Computed values

When NaCuS (space group P63/mmc) is calculated with DFT (r2SCAN), the electronic part of the relative permittivity at the r²SCAN level is 6.30.
When CaCdGe2N4 (space group I-4) is calculated with DFT (r2SCAN), the electronic part of the relative permittivity at the r²SCAN level is 5.78.
When RbTm5S8 (space group C2/m) is calculated with DFT (r2SCAN), the electronic part of the relative permittivity at the r²SCAN level is 4.99.
When Cs3CuU4V4O24 (space group P1) is calculated with DFT (r2SCAN), the electronic part of the relative permittivity at the r²SCAN level is 4.10.
We ran DFT (r2SCAN) on CsNdSe2 (space group R-3m) and found that its electronic part of the relative permittivity at the r²SCAN level is 5.13.
When LaSb3O6(PO4)2 (space group R-3m) is calculated with DFT (r2SCAN), the electronic part of the relative permittivity at the r²SCAN level is 3.06.
We ran DFT (r2SCAN) on Cd3Zn7Cl16 (space group P-1) and found that its electronic part of the relative permittivity at the r²SCAN level is 3.47.
We ran DFT (r2SCAN) on Cu2SiO3 (space group P-42m) and found that its electronic part of the relative permittivity at the r²SCAN level is 2.31.